Calculated properties

formula; space group; system; method; remark; result
amorphous In-Zn mixed oxide with a molar In-to-Zn ratio of 1:1; -; "O atom (neighbours Zn at 1.99 Å (which has 3 O), In at 2.08 Å (5 O), In at 2.11 Å (5 O), Zn at 2.42 Å (4 O); 2.39 Å from the defect) at an O vacancy (charge 0; the missing O was bonded to 1 In and 3 Zn; nearest metals Zn at 1.5 Å, Zn at 1.7 Å, Zn at 1.7 Å, Zn at 2.7 Å and In at 3.0 Å), 1 eV broadening, energy scale calibrated to ZnO's measured peak"; r²SCAN with half a core hole; "such values missed their lab check; a learned potential made the glass; it may ionize in a larger cell; includes a lasting rearrangement of the glass"; "O K-edge XANES onset energy at σ = 0.25 Mb 530.86 eV; O K-edge absorption centroid position in the 528–548 eV window 538.21 eV; X-ray absorption peak energy Ep (O K edge, 1st of 2 peaks) 534.7 eV; energy of the 2nd of 2 maxima in the oxygen K-edge X-ray absorption spectrum 541.7 eV"
Al₃Sc; Pm3̄m; Cu_Al at the (111) APB, with a shift of 1/2[1-10]; r²SCAN (VASP); -; defect relaxation volume away from the fault, in the bulk-like region -3.7 Å^3
amorphous phase of In-Ga-Zn-O with 2:1:2 cation stoichiometry; -; "O atom (bonded to 3 In and 1 Zn; 2.61 Å from the defect) at an O vacancy holding one H (charge -1; as H on metal; the missing O was bonded to 3 In and 1 Ga; nearest metals Ga at 1.6 Å, In at 2.2 Å, In at 2.4 Å, In at 2.5 Å and Ga at 3.4 Å)"; DFT (r2SCAN); "such values missed their lab check; a learned potential made the glass; the structure isn't a minimum in HSE06; it may ionize in a larger cell; metals trap two of the electrons, and in HSE06 such forms are almost never as stable as charge +1"; "nuclear quadrupole coupling constant C_Q of ¹⁷O -1.52 MHz; asymmetry ηQ of the quadrupole coupling tensor 0.67"
the reaction Ru(dmpd)2(g) + 3 CH3CH2OH(g) → Ru(s) + 3 CH3CHO(g) + 7 C2H4(g); -; dmpd: 2,4-dimethylpentadienyl; ωB97M(2) with measured sublimation enthalpies; the same calculation in ωB97M-V missed its lab check; ΔH_298K for the reaction 5.08 eV
gaseous InCl3(OH2); -; name: aquatrichloroindium; ωB97M-V//ωB97X-D3(BJ); -; "energy of the relaxed cation relative to the cation at the neutral geometry -1.06 eV; negative of the anion's reorganization energy from the neutral geometry (anion fragments into a loose complex) -1.52 eV"
P–As pair (neutral atoms, isolated); -; lowest electronic state found, relative to the separate atoms; scalar-relativistic PBE0; not checked against measurements; "interatomic potential at 1.1 Å 52.73 eV; interatomic potential at 1.2 Å 33.29 eV; interatomic potential at 1.3 Å 19.73 eV; interatomic potential at 1.4 Å 10.44 eV; interatomic potential at 1.5 Å 4.254 eV; interatomic potential at 1.6 Å 0.292 eV"
interstitial O in amorphous In-Ga-Zn-O with an In:Ga:Zn atomic ratio of 1:1:4; -; mean over sites, Fermi level at the conduction band minimum, against ½O2; hybrid DFT (HSE06); "a learned potential made the glass; not checked against measurements, and a related check on crystals missed"; "energy of formation for charge state 0 0.94 eV; energy of formation for charge state -2 -1.14 eV"
amorphous TiO2 with 4.1 OH per nm²; -; "reaction O-H* + Hf(NMe2)4 → O-Hf(NMe2)3* + HNMe2 (Hf(NMe2)4 = tetrakis(dimethylamido)hafnium) at a full inhibitor layer of butanethiol (bound by BuSH + OH* → C4H9S* + H2O; 2.7 per nm²), less one molecule per cell,, 1.46 nm² cell, gas at 10 Pa"; transition-state theory on HSE06-D3(BJ)//r²SCAN+rVV10; "not checked against measurements; one patch of a glass that a learned potential made; with estimated vibrations"; "Ea for desorption of the gaseous product (Arrhenius, 250 °C) 0.62 eV; log10 of the first-order rate constant for desorption of the gaseous product in s⁻¹ at 250 °C 12.1"
ZrRhGa; P6̄2m; r2SCAN structure; LAK; -; "ρ₀λ product along a (constant mean free path approximation) 27.1 ×10⁻¹⁶ Ω m²; resistivity–mean free path product for transport along c, constant-λ approximation 10.8 ×10⁻¹⁶ Ω m²; ρ·λ (constant-MFP model, with ρ taken as 3/Tr σ) 18.1 ×10⁻¹⁶ Ω m²"
wurtzite-structure Al₀.₇₅Sc₀.₂₅N with 4.17% of its cation sites occupied by In; -; stress-free, one quasi-random Al34Sc12In2N48 cell, single domain; hybrid DFT (HSE06); not checked against measurements; "piezoelectric stress coefficient e33 2.13 C/m²; piezoelectric stress coefficient e31 -0.69 C/m²; piezoelectric stress coefficient e15 -0.28 C/m²; e31,f -1.77 C/m²"
La-substituted wurtzite AlN (16.7% of all cation sites) with neighboring c-plane cation layers filled one by one; -; stress-free, Al40La8N48 cell, single domain; hybrid DFT (HSE06); not checked against measurements; "piezoelectric stress coefficient e33 1.22 C/m²; piezoelectric stress coefficient e31 -0.47 C/m²; piezoelectric stress coefficient e15 -0.70 C/m²; e31,f -0.92 C/m²"
bare TiN(100); -; "Hf atom (in Cl3Hf; bonded to 3 Cl, and to N of the surface) of the adsorbed product of the step HfCl4 → HfCl3* + Cl*, coverage 0.86 per nm²"; RPBE ΔSCF on r²SCAN+rVV10 geometries; "its lab check passed, but had no case like this; the program warned about the relaxation's electronic state; its calibration, in a metal, may not carry over; the product may have lower forms; less sure for a transition metal in a compound"; EB(Hf 4f7/2) (EF = 0, calibrated to one experimental line) 15.79 eV
amorphous Si₃N₄ with NH₂ and NH surface densities of 4.3 and 4.3 nm⁻², respectively; -; "C atom (in C4F5; bonded to 2 C and F; C-C 1.35 to 1.43 Å, C-F 1.36 Å) of reacted hexafluorobutadiene (split into C4F5 (on N) and F (on Si)), coverage 0.86 per nm²"; r²SCAN ΔSCF on r²SCAN+rVV10 geometries; "not checked against measurements; one small patch, and a learned potential made the glass; the surface is metastable, as it has a lower form; other products may be lower"; "core-level C 1s binding-energy shift (relative to C bonded to 2 C and F in gaseous C4F6) -3.63 eV; initial-state part of the C 1s shift (relative to C bonded to 2 C and F in gaseous C4F6) -2.07 eV; final-state (screening) part of the C 1s shift (relative to C bonded to 2 C and F in gaseous C4F6) -1.56 eV"
bare RuAl(110); -; "surface Al atom (bonded to 6 Ru and 2 Al, and to F of the adsorbate; 0.2 Å above the adsorbate-free surface's top heavy atom; one of 2 alike) beside intact adsorbed TiF4, coverage 1.00 per nm²"; PBEsol ΔSCF on r²SCAN+rVV10 geometries; "its lab check passed, but had no case like this; its calibration, in a metal, may not carry over"; EB(Al 2p3/2) (EF = 0, calibrated to one experimental line) 72.38 eV
hydroxylated monoclinic HfO2(001), with 7.6 bridging OH per nm²; -; "surface O atom (bonded to H and 2 Hf, and to Mo of the adsorbate; 0.2 Å above the adsorbate-free surface's top heavy atom) beside the adsorbed product of the step O-H* + MoO2Cl2 → O-MoO2Cl* + HCl, coverage 0.95 per nm²"; PBEsol ΔSCF on r²SCAN+rVV10 geometries; "its lab check passed, but had no case like this; the product may have lower forms"; "O 1s binding energy (referenced to the vacuum level of the adsorbate-free surface, calibrated to one measured line) 537.30 eV; O 1s binding energy shift relative to the substrate peak 1.90 eV"
clean (1̄11)-oriented monoclinic ZrO₂ surface; -; C atom (bonded to 3 H and C) of intact adsorbed EtOH, coverage 0.75 per nm²; PBEsol ΔSCF on r²SCAN+rVV10 geometries; its lab check passed, but had no case like this; C 1s binding energy (referenced to the vacuum level of the adsorbate-free surface, calibrated to one measured line) 290.35 eV